Simulation summary

We ran harmonic transition-state theory on RPBE//rev-vdW-DF2 on the transfer of one chlorine atom from Al(CH₃)₂Cl* to the surface, leaving Al(CH₃)₂*, on Al/Ni-terminated NiAl(110) with Ni preadsorbed at an areal density of 22.4 nm⁻² (0.94 nm² cell) (remark: the surface itself rearranges; the program warned about an electronic state; the layer rearranges into a higher form than its reference, and a lower one may exist) and found that its log10 of the forward rate constant in s⁻¹ (200 °C) is 4.5, its log10 of the forward rate constant in s⁻¹ (300 °C) is 6.1 and its log10 of the forward rate constant in s⁻¹ (400 °C) is 7.1.

When the band of the Si-C stretch of CH3 bonded to Si (one mode per cell) at the reacting site after the step SiMe3(NMe2) → SiMe3* + NMe2* on bare W(110) (1.1 nm² cell) is calculated with r²SCAN+rVV10 (remark: not checked against measurements; the product may have lower forms), the infrared intensity (per cell, field normal to the surface) is 1.6 km/mol.

When t-PbTiO₃(001) (space group P4mm) between VN(001) electrodes in short circuit (16 cation planes thick, ending in TiO2 below and PbO above, rock-salt VN strained to fit the film, abrupt single-domain model, polarized away from the top interface, planes counted from the interface that the polarization points away from) is calculated with r²SCAN+rVV10 (remark: not checked against measurements; the electrode is strained by up to 5.3%), the density of states at the Fermi level in cation plane 1 is 0.047 per eV per cation, the density of states at the Fermi level in cation plane 2 is 0.60 per eV per cation, the density of states at the Fermi level in cation plane 3 is 0.0071 per eV per cation, the density of states at the Fermi level in cation plane 4 is 0.46 per eV per cation, the density of states at the Fermi level in cation plane 5 is 0.0043 per eV per cation and the density of states at the Fermi level in cation plane 6 is 0.36 per eV per cation.

We ran DFT-r2SCAN on B on C's site next to P on Si's site in 3C-SiC (space group F-43m) (3C polytype, charge 0, C3v symmetry, atom: the defect's P, with 3 C and 1 B as neighbours) and found that its single-atom (Einstein) wavenumber (stiffest axis, with all other atoms held) is 528 cm-1, its single-atom (Einstein) wavenumber (middle axis, with all other atoms held) is 490 cm-1 and its single-atom (Einstein) wavenumber (softest axis, with all other atoms held) is 490 cm-1.

We ran r²SCAN+rVV10 on the band of the bend of GeH bonded to three Ge (2 modes per cell) at the reacting site after the step SiH3CH3(g) → SiH2CH3* + H* (at the two atoms of one dimer (bare Ge and bare Ge)) on clean, 2×1-reconstructed (001) face of germanium (2.6 nm² cell) (remark: the product may have lower forms) and found that its harmonic wavenumber of the band's lowest mode is 553 cm-1 and its harmonic wavenumber of the band's highest mode is 559 cm-1.

When the N_O–W_In center in cubic In₂O₃ (in its lowest form at each charge) is calculated with DFT-r2SCAN (remark: the pair may not be bound; not checked against measurements), the relaxation volume (charge +4, Fermi level at the valence band top) is 9.0 Å³, the relaxation volume (charge +4, Fermi level at the conduction band bottom) is 30.6 Å³, the slope of the formation energy with tensile biaxial strain in the (001) plane (charge +4, Fermi level at the valence band top, minimum over orientations) is -138 meV/%, the slope of the formation energy with tensile biaxial strain in the (001) plane (charge +4, Fermi level at the valence band top, maximum over orientations) is -63 meV/%, the slope of the formation energy with tensile strain under uniaxial stress along [110] (charge +4, Fermi level at the valence band top, minimum over orientations) is -61 meV/% and the slope of the formation energy with tensile strain under uniaxial stress along [110] (charge +4, Fermi level at the valence band top, maximum over orientations) is 4 meV/%.

We ran transition-state theory with Eckart tunneling on ωB97M-V//ωB97X-D3(BJ) on the gas-phase abstraction Cu(P(CH3)3)(acac) + CH3 → Cu(P(CH2)(CH3)2)(acac) + CH4 (acac: acetylacetonate) (remark: not checked against measurements) and found that its log10 of the reaction probability per collision (100 °C, high-pressure limit) is -9.9, its log10 of the reaction probability per collision (200 °C, high-pressure limit) is -9.0, its log10 of the reaction probability per collision (300 °C, high-pressure limit) is -8.3 and its log10 of the reaction probability per collision (400 °C, high-pressure limit) is -7.7.

When a Ga atom (bonded to 4 O at 1.83 to 1.87 Å) (the 3rd highest in coupling of 3 such) in amorphous oxide of Ga and Zn in the atomic ratio 2:1 (defect-free, quenched sample 6) is calculated with r²SCAN with semicore states (remark: such values missed their lab check; a learned potential made the glass), the quadrupole coupling C_Q of ⁷¹Ga is -13.0 MHz.

We ran RPBE on V_O near the interfaces of SiO₂ on polar-terminated Al₀.₂₅Ga₀.₇₅N (1.1 Å into the amorphous SiO2 from interface 2, the N face, (000-1), of Al0.25Ga0.75N against SiO2, total charge 0, reaction: Si-Si + H2O → Si-OH + H-Si) (remark: one path at one site in one model; the bonds that change differ from those named; an end point may not be fully relaxed; the path dips below its end; the reactants have a lower arrangement; not checked against measurements) and found that its reaction energy (final less initial state) is 0.33 eV.

We ran ωB97X-D3(BJ) on the WH₄Br···AlH₂Br product complex formed by gas-phase ligand exchange between WH₃Br₂ and AlH₃ (doublet) and found that its Al-Br distance (bond that the reaction forms) is 2.27 Å and its Al-Br Mayer bond order (bond that the reaction forms) is 1.13.

We ran r²SCAN on r²SCAN+rVV10 geometries on a C atom (bonded to 3 H and C) of intact adsorbed EtSH on hydroxylated monoclinic HfO₂ (001) facet with 7.6 μ-OH groups per nm² (coverage 0.95 per nm²) and found that its Bader charge of C (ground state) is 0.08 e, its Bader charge of C (with the core hole, counting its charge) is -1.07 e and its adsorbate's gain of Bader electrons with the core hole (which overstates the charge transfer) is 0.10.

When vacancy-mediated migration of Be in NbC (space group Fm3̄m, cubic) (on C's site, paired with a vacancy of C) is calculated with DFT-r2SCAN (remark: not checked against measurements), the solute-vacancy binding energy (positive if they attract) is -0.07 eV.

When an O atom (bonded to 3 In; 2.59 Å from the defect) at an O vacancy holding one H (charge +1; as H on metal; the missing O was bonded to 2 In and 2 Ga; nearest metals Ga at 1.9 Å, In at 2.3 Å, Ga at 2.4 Å, In at 2.5 Å and Ga at 3.4 Å) in amorphous oxide of In and Ga in the atomic ratio 3:1 is calculated with DFT-r2SCAN (remark: not checked against measurements; a learned potential made the glass; the structure isn't a minimum in HSE06; includes a lasting rearrangement of the glass; without the cell's charged background, about 0.2 eV higher per unit of positive charge; with the core hole its sign may differ), the initial-state O 1s binding-energy shift (relative to its element's mean in the defect-free film) is 0.13 eV and the initial-state O 1s binding-energy shift (relative to the same atom without the defect) is 0.41 eV.

When NiSi₂ (space group Fm3̄m, cubic) (fluorite-type structure, in shear on (111) along [11-2], other stresses relaxed) is calculated with DFT-r2SCAN, the distance between the Si-Si neighbours that the load stretches most (at 17.5% shear strain) is 2.860 Å, the distance between the Si-Si neighbours that the load stretches most (at 21% shear strain) is 2.909 Å, the distance between the Si-Si neighbours that the load stretches most (at 23.8% shear strain) is 2.993 Å, the distance between the Si-Si neighbours that the load stretches most (at 24.5% shear strain) is 3.035 Å, the distance between the Si-Si neighbours that the load stretches most (at 25.4% shear strain) is 3.092 Å and the distance between the Si-Si neighbours that the load stretches most (at 26.2% shear strain) is 3.149 Å.

When solid Ta(C2H6NO)(NMe2)4 (C2H6NO has SMILES CN(C)[O-]) (molecular crystal, space group Pca21, 8 formula units per primitive cell) is calculated with r²SCAN+rVV10//rev-vdW-DF2 (remark: the same calculation in rev-vdW-DF2 missed its lab check on differences between like compounds), the static sublimation energy (no vibrations) is 108.4 kJ/mol and the sublimation enthalpy at 298 K (estimated as the static energy minus 2RT) is 103.4 kJ/mol.

When the point defect Ce_Zn in wurtzite ZnO (charge +2, no free-carrier scattering, 1e20 defects/cm³) is calculated with PBEsol (partly with r²SCAN force constants) + T-matrix and Boltzmann transport (remark: the same calculation in r2SCAN missed its lab check on dopants that give free carriers; the defect's scattering is probably a little low; the longest shear waves are probably too slow), the mean phonon-defect scattering rate from the force-constant change alone (0.5 THz) is 0.57 ns⁻¹ and the mean phonon-defect scattering rate from the force-constant change alone (1 THz) is 7.3 ns⁻¹.